## MnCr2O4 [#109], neutral antisite chromium on the manganese sublattice, 28-atom cell, μi = μi(pure element)
DFT (LDA) results
remark: doubtful: it includes the strain energy of another functional's geometry
defect formation energy: 0.5 eV

## BaPtSb [#187], neutral antimony interstitial, 24-atom cell, μi = μi(pure element)
WC results
remark: doubtful: it includes the strain energy of another functional's geometry
defect formation energy: 1.0 eV

## MgCd5S3Se3 [#156], neutral interstitial hydrogen atom, 36-atom cell, μi = μi(pure element)
MACE-MPA-0 (machine-learned potential) results
defect formation energy: 0.9 eV

## ordered Ta0.5Nb0.5N [#187], neutral nitrogen vacancy, 48-atom cell, μi = μi(pure element)
PET-MAD-S 1.6 (machine-learned potential) results
defect formation energy: 1.6 eV